Computed values

RhGa₃ (P4₂/mnm, No. 136), (100) surface plane, thickness t = 9.7 Å
functional: DFT (r2SCAN)
mean nearest-neighbour distance: 2.449 Å
distance between the top and bottom atomic planes of the slab: 8.251 Å
shortest interatomic distance: 2.363 Å

W₂S₃Te (C2/m, No. 12), isolated sheet, 3L
functional: r2SCAN+D3(BJ)
mean nearest-neighbour distance: 2.453 Å
thickness t measured between outermost atomic centres: 16.54 Å
average spacing between adjacent layers: 6.522 Å

YAg₈ (I4/mmm, No. 139), (100) surface plane, thickness t = 8.8 Å
functional: DFT (r2SCAN)
mean nearest-neighbour distance: 2.857 Å
distance between the top and bottom atomic planes of the slab: 7.315 Å
shortest interatomic distance: 2.825 Å

SrIrZn2 (R-3m), (11-20) surface, 6.4 Å film
functional: DFT (r2SCAN)
mean nearest-neighbour distance: 2.657 Å
distance between the top and bottom atomic planes of the slab: 4.268 Å
shortest interatomic distance: 2.464 Å

Ti₂SnPtSe₈ (C2/m, No. 12), isolated sheet, 1-layer-thick film
functional: HSE06+D3
mean nearest-neighbour distance: 2.553 Å
thickness t measured between outermost atomic centres: 3.164 Å
cell parameter a: 3.644 Å
length of lattice vector b: 12.34 Å

HfZrCoSi₂ (I4̄m2, No. 119), (100) surface plane, thickness t = 5.7 Å
functional: DFT (PBEsol)
mean nearest-neighbour distance: 2.485 Å
distance between the top and bottom atomic planes of the slab: 4.618 Å
shortest interatomic distance: 2.328 Å

AuCu₃ (Pmmm, No. 47), (110) surface plane, thickness t = 8.6 Å
functional: DFT (r2SCAN)
mean nearest-neighbour distance: 2.536 Å
distance between the top and bottom atomic planes of the slab: 6.663 Å
shortest interatomic distance: 2.487 Å

Hf₂GaC (R3̄m, No. 166), (112̄0) surface plane, thickness t = 6.5 Å
functional: DFT (r2SCAN)
mean nearest-neighbour distance: 2.322 Å
distance between the top and bottom atomic planes of the slab: 4.819 Å
shortest interatomic distance: 2.149 Å

CoPd₂Ni₄ (R3m, No. 160), (112̄0) surface plane, thickness t = 5.1 Å
functional: DFT (PBEsol)
mean nearest-neighbour distance: 2.403 Å
distance between the top and bottom atomic planes of the slab: 4.148 Å
shortest interatomic distance: 2.321 Å

La₃Al₃Si (Imm2, No. 44), (010) surface plane, thickness t = 4.4 Å
functional: DFT (r2SCAN)
mean nearest-neighbour distance: 2.726 Å
distance between the top and bottom atomic planes of the slab: 2.624 Å
shortest interatomic distance: 2.465 Å

AgIn2PSe2 (I-4m2), (100) surface, 8.4 Å film
functional: DFT (r2SCAN)
mean nearest-neighbour distance: 2.549 Å
distance between the top and bottom atomic planes of the slab: 7.104 Å
shortest interatomic distance: 2.470 Å

SrCuO6I (P312), (11-20) surface, 10.3 Å film
functional: DFT (r2SCAN)
mean nearest-neighbour distance: 1.910 Å
distance between the top and bottom atomic planes of the slab: 10.02 Å
shortest interatomic distance: 1.779 Å

VCoSi (P63mc), (11-20) surface, 5.8 Å film
functional: DFT (r2SCAN)
mean nearest-neighbour distance: 2.279 Å
distance between the top and bottom atomic planes of the slab: 4.075 Å
shortest interatomic distance: 2.255 Å

MgScNi (P6̄2m, No. 189), (101̄0) surface plane, thickness t = 18.2 Å
functional: DFT (r2SCAN)
mean nearest-neighbour distance: 2.626 Å
distance between the top and bottom atomic planes of the slab: 16.66 Å
shortest interatomic distance: 2.522 Å

BeAs₂ (P2₁/c, No. 14), (001) surface plane, thickness t = 11.0 Å
functional: hybrid DFT (HSE06)
mean nearest-neighbour distance: 2.209 Å
distance between the top and bottom atomic planes of the slab: 10.52 Å
shortest interatomic distance: 2.145 Å

TaAu₅ (Amm2, No. 38), (010) surface plane, thickness t = 8.4 Å
functional: DFT (PBEsol)
remark: doubtful: the cells may differ in a second way, such as a distortion that only some of them made, so their differences needn't come from the stated change
mean nearest-neighbour distance: 2.690 Å
distance between the top and bottom atomic planes of the slab: 9.005 Å
shortest interatomic distance: 2.554 Å